First-principles data

Be0.375Zn0.625SiN2 (Pna2_1, No. 33), disordered solid solution; r2SCAN; energy of formation -1.09 eV per atom
Sr2Ir5B4 (Fmmm), (111) surface, ending in half a plane of Ir over Sr; r2SCAN; outer atoms move out from slab middle (Ir) -0.23 Å
m-hafnium oxide, complex of Y incorporated on the Hf sublattice and N incorporated on the O sublattice (Y_Hf–N_O); r2SCAN (remark: the host may rearrange around N_O–Y_Hf(+2); the host may rearrange around N_O(+3)); binding energy (positive if they attract) (N_O(+3) + Y_Hf(-1) → N_O–Y_Hf(+2)) 0.98 eV
CrO3 (chromium trioxide) (Ama2, No. 40), Cl incorporated on the O sublattice (Cl_O), site 4b, x/a = 0.25, y/b = 0.28, z/c = 0.13; r²SCAN+rVV10 with HSE06 band edges; transition level above valence band (+1/0) 1.72 eV; transition level below conduction band (+1/0) 1.69 eV